HSE06+D3 run on NaH2I (P21/m), sheet, 2 layers finished: cleavage energy E_cl = 0.09 J/m²